Simulation summary

Crystal	Space group	System	Functional	Remark	Result
monoclinic Al<sub>3</sub>YN<sub>4</sub>	Cm, monoclinic	Mo dopant on an Y site, ordered alloy	hybrid DFT (HSE06)	-	d<sub>NN</sub>(Mo–N) at q = +3 1.82 angstrom; off-center distance of the Mo dopant, charge state +3 0.04 angstrom; d<sub>NN</sub>(Mo–N) at q = +2 1.87 angstrom; off-center distance of the Mo dopant, charge state +2 0.02 angstrom; d<sub>NN</sub>(Mo–N) at q = +1 1.96 angstrom; off-center distance of the Mo dopant, charge state +1 0.12 angstrom
wurtzite aluminum nitride	P6<sub>3</sub>mc, hexagonal	Mo in an interstitial position	DD-RSH-CAM	the guest may have taken a host atom's site	d<sub>NN</sub>(Mo–N) at q = +5 1.78 angstrom; d<sub>NN</sub>(Mo–N) at q = +4 1.90 angstrom
monoclinic Al<sub>7</sub>InN<sub>8</sub>	Cm, monoclinic	Mo dopant on an Al site, ordered compound, not a random alloy, Wyckoff site 4b, 4 × N at d<sub>avg</sub> = 1.90 Å	DFT (r2SCAN)	-	d<sub>NN</sub>(Mo–N) at q = +3 1.86 angstrom; off-center distance of the Mo dopant, charge state +3 0.05 angstrom; d<sub>NN</sub>(Mo–N) at q = +2 1.91 angstrom; off-center distance of the Mo dopant, charge state +2 0.08 angstrom; d<sub>NN</sub>(Mo–N) at q = +1 2.00 angstrom; off-center distance of the Mo dopant, charge state +1 0.15 angstrom
Si2ON2	Cmc21	interstitial Mo	DFT (r2SCAN)	-	d<sub>NN</sub>(Mo–N) at q = -3 2.25 angstrom
wurtzite indium nitride	-	Mo dopant on an In site	DFT (r2SCAN)	-	d<sub>NN</sub>(Mo–N) at q = +3 1.88 angstrom; off-center distance of the Mo dopant, charge state +3 0.01 angstrom